When tetragonal Mn6V3C (I4/mmm) (double counting: fixed, bands: r2scan, kelvin: 600) is calculated with r²SCAN+DMFT at 600 K with a fixed double counting, paramagnetic, the charge gap of the paramagnetic DMFT solution is 0.0 eV, the largest long-lived local moment along one axis in paramagnetic DMFT is 1.55 Bohr magnetons and the highest DMFT-calculated instantaneous local moment along the quantization axis is 2.52 Bohr magnetons.
We ran G₀W₀@HSE06 on tetragonal MnF3 (I4_1/a) (start: HSE06) and found that its HSE06+G0W0 band gap is 4.52 eV, its minimum direct quasiparticle gap within a single spin channel (G_0W_0, HSE06 starting point) is 4.75 eV, its spin splitting of the conduction band edge (HSE06+G0W0) is 2.56 eV and its valence band edge spin splitting (HSE06+G0W0) is 3.06 eV.